Calculated properties

indium phosphide in F-43m, F interstitial at the In-core 90° Shockley partial dislocation, Burgers vector 1/6⟨112⟩, line along ⟨110⟩, glide plane (111), core structure: glide set, with the double-period reconstruction, one defect per 16.7 Å of line by r2SCAN → distance from F to its nearest atom (in the bulk, charge -1) 2.41 Å, Löwdin charge of F (in the bulk, charge -1) -0.54 e
gallium nitride in P6₃mc, F replacing N at an edge-type threading dislocation with an a-type Burgers vector, Burgers vector 1/3⟨11-20⟩, line along [0001], glide plane (1-100), core structure: 5/7 ring, one defect per 10.4 Å of line by r2SCAN → distance from F to its nearest atom (in the bulk, charge +2) 2.21 Å, Löwdin charge of F (in the bulk, charge +2) -0.41 e
silicon carbide in F-43m, F dopant on the C sublattice at the Si-core Lomer dislocation (pure edge), Burgers vector 1/2⟨110⟩, line along ⟨110⟩, glide plane (001), core structure: 5/7 ring, one defect per 12.3 Å of line by r2SCAN (remark: an electronic state is unsure; the crystal between the cell's cores is strongly sheared) → distance from F to its nearest atom (at the core, charge +1) 1.63 Å, Löwdin charge of F (at the core, charge +1) -0.48 e, distance of its best site from the core's centre (charge +1) 0.8 Å, excess Voronoi volume of its best site in the clean core (charge +1) 32.7 %